DFT results

SiO2 on 4H-SiC(1-100), C dangling bond (backed by three Si) (charge 0; spin moment 1 μB; 1.4 Å into the 4H-SiC from the interface; nearest its centre are C at 0.0 Å, Si at 1.8 Å and Si at 1.8 Å) in a stack by PBEsol on HSE06 geometries (remark: atoms' shifts narrowly missed their lab check; one small model of the interface) => change in Si 2p binding energy on introducing the defect (initial-state model, 2-atom average at 3.4 Å from the defect centre) 0.01 eV
SiO2 on Si(001) under 1.5% biaxial tension, interstitial H (charge -1; 5.3 Å into the amorphous SiO2 from the interface; nearest its centre are H at 0.0 Å, Si at 1.5 Å and O at 2.2 Å) in a stack by PBEsol on HSE06 geometries (remark: atoms' shifts narrowly missed their lab check; one small model of the interface) => defect-induced Si 2p BE shift in the initial-state approximation (one atom, 1.5 Å from the defect center) -2.08 eV, defect-induced O 1s BE shift in the initial-state approximation (one atom, 2.2 Å from the defect center) -2.43 eV, defect-induced O 1s BE shift in the initial-state approximation (one atom, 2.3 Å from the defect center) -2.44 eV, change in O 1s binding energy on introducing the defect (initial-state model, 2-atom average at 2.8 Å from the defect centre) -1.69 eV, defect-induced O 1s BE shift in the initial-state approximation (one atom, 3.3 Å from the defect center) -0.48 eV, defect-induced Si 2p BE shift in the initial-state approximation (one atom, 3.4 Å from the defect center) -1.54 eV